Computed values

Mo in Im-3m, Cu-C pair (Cu on Mo's site and interstitial C), 108-site supercell, 1.89 Å apart, sharing 4 host neighbours, C beside 5 Mo | DFT-r2SCAN (remark: not checked against measurements; the interaction reaches far, so further shells and periodic images may matter) | binding energy (positive if they attract): 0.811 eV
AlNi in Pm-3m, Si_Al–O_Ni pair with O off-center, CsCl type structure, 108-site supercell, 4.56 Å apart, on lattice sites 4.75 Å apart, sharing no host neighbours, O beside 4 Al and 1 Ni | RPBE on rescaled r2SCAN geometries (remark: not checked against measurements; may include binding to the vacancy beside O) | binding energy (positive if they attract): 0.029 eV
single Ta atom on suspended pristine single-layer 1H-MoS2, 4% biaxial tension applied | RPBE on r2SCAN+rVV10 geometries (remark: the same calculation in r2SCAN+rVV10 missed its lab check) | binding energy (at its deepest site, against the free atom, positive if bound): 4.43 eV
NiSi in Pnma, C_Ni–O_Ni defect pair, with both C and O off-center,, MnP type structure, 96-site supercell, 2.59 Å apart, on lattice sites 3.85 Å apart, sharing 2 host neighbours, C beside 4 Si and 1 Ni, O beside 3 Si | RPBE on rescaled r2SCAN geometries (remark: not checked against measurements; may include binding to the vacancies beside the guests; the interaction reaches far, so further shells and periodic images may matter) | binding energy (positive if they attract): 0.163 eV
one C atom on free-standing graphene with a Stone-Thrower-Wales defect | r2SCAN+rVV10 (remark: barely checked against measurements) | binding energy (at its deepest site, against the free atom, positive if bound): 6.29 eV
one H guest atom on suspended monolayer graphene with a V_2 vacancy in which the 4 rim carbons are replaced by O | r2SCAN+rVV10 (remark: barely checked against measurements) | binding energy (at its deepest site, against the free atom, positive if bound): 2.19 eV | energy relative to ½ H2 (at its deepest site): 0.14 eV | energy relative to an adatom on the pristine sheet (at its deepest site): -1.34 eV
single Hf atom on free-standing monolayer 1H-TaS2 with one S of the top layer substituted by O | rev-vdW-DF2 (remark: the same calculation in r2SCAN+rVV10 missed its lab check) | binding energy (at its deepest site, against the free atom, positive if bound): 7.70 eV | energy relative to the free atom (at the transition state for passing through): -4.40 eV | energy relative to bulk Hf (at its deepest site): -1.22 eV | energy relative to bulk Hf (at the transition state for passing through): 2.08 eV | energy relative to an adatom on the pristine sheet (at its deepest site): -0.55 eV | energy relative to an adatom on the pristine sheet (at the transition state for passing through): 2.75 eV
AlRu in Pm-3m, pair of Ti atoms, each substituting for Al,, CsCl type structure, 108-site supercell, 3.06 Å apart, on lattice sites 2.98 Å apart, sharing 4 host neighbours | PBEsol on rescaled r2SCAN geometries (remark: not checked against measurements) | binding energy (positive if they attract): -0.089 eV
Ru in P6_3/mmc, interstitial-substitutional O-P pair (P on the Ru site), 96-site supercell, 2.98 Å apart, sharing 3 host neighbours, O beside 4 Ru | DFT-r2SCAN (remark: not checked against measurements) | binding energy (positive if they attract): -0.137 eV
one Se atom on free-standing graphene with a divacancy rebuilt as three pentagons and three heptagons | r2SCAN+rVV10 (remark: barely checked against measurements) | binding energy (at its deepest site, against the free atom, positive if bound): 1.37 eV